DFT results

TaN [P-6m2], unsupported nanowire of diameter 0.62 nm with its axis along [0001], made, 8 atoms/cell, cell formula Ta4N4 by r2SCAN meta-GGA (remark: not checked against measurements; partly reconstructed from the ideal cut; magnetic here, unlike the bulk, perhaps spuriously) => per-atom excess energy E_exc vs. bulk (0 K) 1.127 eV atom⁻¹, surface excess energy based on nominal area at 0 K 2.58 J/m²
pristine free-standing hexagonal SiO2 bilayer with one B atom on it by RPBE-D3(0) on r2SCAN+rVV10 geometries (remark: barely checked against measurements) => E_ads at the preferred site (vs. isolated atom, > 0 if bound) 0.39 eV
non-crystalline In–Ga–Zn oxide with [In]:[Ga]:[Zn] = 1:1:4, In atom (bonded to 5 O; 2.65 Å from the defect) at interstitial H (charge +1; as a hydroxyl; nearest metals Zn at 2.3 Å, Zn at 2.4 Å, Zn at 2.5 Å, Zn at 2.6 Å and In at 2.7 Å) by r2SCAN meta-GGA (remark: such values missed their lab check, which had only other elements; a learned potential made the glass) => ¹¹⁵In C_Q 303 MHz, quadrupolar asymmetry parameter η_Q 0.85
the aqueous cleavage of the Si-Si bond of SiH2-Si on an edge of a ten-atom cage cut from silicon and capped with H, as on a (100) face (a cluster model of silicon) by F⁻, 3 further explicit waters, etchant at 1 mol/L, an alternative to the lowest path found, direct path with no adduct by PBE0-D3(BJ)/SMD//B3LYP-D4 (remark: this method missed its lab check; rough, as a constrained structure stands in for a saddle) => maximum Gibbs energy rise from the reactants or any minimum to a later transition state at 25 °C 103.7 kJ mol⁻¹